In adatom on suspended graphene with a V4 vacancy (a C atom plus its three nearest neighbours), at its adsorption site
functional: r2SCAN+rVV10
Bader charge of In: 0.66 e
Hirshfeld moment of In: 0.00 μB
net spin moment: 0 μB
shortest In-C distance: 2.61 Å

one In adatom on free-standing monolayer h-BN with a four-atom hole (one N and its three neighbours) whose 6 rim atoms are replaced by O, at its adsorption site
functional: r2SCAN+rVV10
Bader charge of In: 0.11 e
Hirshfeld moment of In: 0.76 μB
net spin moment: 1 μB
shortest In-O distance: 3.09 Å
shortest In-B distance: 3.26 Å

titanium trialuminide in I4/mmm, no. 139, In_Ti
functional: r²SCAN
Bader charge of In: -0.64 e
magnetic moment of In: 0.0 μB
relaxation volume: 9.9 Å³
shortest In-Al distance: 2.80 Å

c-indium oxide, C_O–Hᵢ complex, charge -1, atom: In with 1 C at 2.15 Å and 5 O at 2.20 to 2.28 Å, 2.2 Å from the defect
functional: r²SCAN
Bader charge of In (ground state): 1.75 e
change in the Bader charge of In (from the perfect crystal): -0.18 e

bare amorphous InGaZnO4, surface In atom (bonded to 4 O, and to N of the adsorbate; 1.1 Å below the adsorbate-free surface's top heavy atom) beside intact adsorbed Hf(NMe2)4, coverage 0.86 per nm²
functional: r2SCAN on r2SCAN+rVV10 geometries
remark: one small patch, and a learned potential made the glass; partly dissociated, with a bond stretched by over 18%
Bader charge of In (ground state): 1.82 e
Bader charge of In (with the core hole, counting its charge): 2.23 e

clean InP(110), surface In atom (bonded to 3 P, and to S of the adsorbate; 0.4 Å below the adsorbate-free surface's top heavy atom) beside intact adsorbed EtSH, adsorbate coverage of 0.68 per nm²
functional: r2SCAN on r2SCAN+rVV10 geometries
Bader charge of In (ground state): 0.92 e
Bader charge of In (with the core hole, counting its charge): 1.06 e

β-Si₃N₄ (0001) facet functionalized with NH₂ at 6.0/nm² and NH at 6.0/nm², In atom (bonded to 3 Cl, and to N of the surface) of intact adsorbed InCl3, adsorbate coverage of 0.67 per nm²
functional: r2SCAN on r2SCAN+rVV10 geometries
Bader charge of In (ground state): 1.65 e
Bader charge of In (with the core hole, counting its charge): 2.02 e
adsorbate's gain of Bader electrons with the core hole (which overstates the charge transfer): 0.19

surface-hydroxylated (0001) α-Al₂O₃ (areal density of bridging OH = 15.3 nm⁻²), In atom (bonded to 3 Cl, and to 2 O of the surface) of intact adsorbed InCl3, adsorbate coverage of 0.73 per nm²
functional: r2SCAN on r2SCAN+rVV10 geometries
Bader charge of In (ground state): 1.80 e
Bader charge of In (with the core hole, counting its charge): 2.18 e
adsorbate's gain of Bader electrons with the core hole (which overstates the charge transfer): 0.23

bare Al(111) slab, In atom (in C2H6In; bonded to 2 C, and to 2 Al of the surface) of reacted InMe3 (split into C2H6In (on Al) and CH3 (on Al)), adsorbate coverage of 0.91 per nm²
functional: r2SCAN on r2SCAN+rVV10 geometries
remark: other products may be lower
Bader charge of In (ground state): 0.63 e
Bader charge of In (with the core hole, counting its charge): 0.46 e
adsorbate's gain of Bader electrons with the core hole (which overstates the charge transfer): 1.14

bare MgO(100), In atom (bonded to 3 C, and to O of the surface) of intact adsorbed InMe3, coverage 0.71 per nm²
functional: r2SCAN on r2SCAN+rVV10 geometries
Bader charge of In (ground state): 1.23 e
Bader charge of In (with the core hole, counting its charge): 1.58 e
adsorbate's gain of Bader electrons with the core hole (which overstates the charge transfer): 0.17

one In atom on free-standing pristine monolayer 1H-WSe2, where it lands
functional: r2SCAN+rVV10
Bader charge of In: 0.66 e
shortest In-Se distance: 2.97 Å

clean AlN(10-10), In atom (bonded to 3 C, and to 2 N and Al of the surface) of intact adsorbed InMe3, adsorbate coverage of 1.08 per nm²
functional: r2SCAN on r2SCAN+rVV10 geometries
remark: partly dissociated, with a bond stretched by over 18%; at best metastable, as a reacted form is lower
Bader charge of In (ground state): 1.47 e
Bader charge of In (with the core hole, counting its charge): 1.76 e
adsorbate's gain of Bader electrons with the core hole (which overstates the charge transfer): 0.35

In adatom on free-standing 1H-MoSe₂ monolayer with a Mo monovacancy, at its adsorption site
functional: r2SCAN+rVV10
Bader charge of In: 1.18 e
Hirshfeld moment of In: 0.08 μB
net spin moment: 3 μB
shortest In-Se distance: 2.69 Å

ZnO in P63mc, In on Zn's site at the prismatic stacking fault on (11-20), with a shift of 1/2[1-101], charge +1
functional: r²SCAN
Bader charge of In (on the site nearest the fault plane): 1.83 e
distance from In to its nearest atom (on the site nearest the fault plane): 2.029 Å
Bader charge of In (far from the fault): 1.84 e
distance from In to its nearest atom (far from the fault): 2.056 Å

Si0.5Ge0.5(100)-(2×1), with one H on each dimer atom, In atom (in CH3In; bonded to C, and to 2 Ge of the surface) of reacted InMe3 (split into CH3In (on Ge) and 2 × CH3 (on Si)), coverage 0.82 per nm²
functional: r2SCAN on r2SCAN+rVV10 geometries
remark: one random arrangement of the alloy; other products may be lower
Bader charge of In (ground state): 0.85 e
Bader charge of In (with the core hole, counting its charge): 0.93 e
adsorbate's gain of Bader electrons with the core hole (which overstates the charge transfer): 0.75

extra In atom in ordinary-density amorphous SiO₂ built by bond switching, q = +3, average of the lowest-energy sites of the cells
functional: r²SCAN
remark: the glass is a bond-switching model
Bader charge of In: 2.07 e
net spin moment: 0 μB